Cs3WF7 in P4/mbm / r²SCAN+U / electrons per atom (filled shells, Cs 5p): 6.0 / band centre from the valence band top (filled shells, Cs 5p): -7.37 eV / electrons per atom (filled shells, W 5d): 3.3 / band centre from the valence band top (filled shells, W 5d): -3.95 eV / electrons per atom (filled shells, F 2p): 5.7 / band centre from the valence band top (filled shells, F 2p): -4.53 eV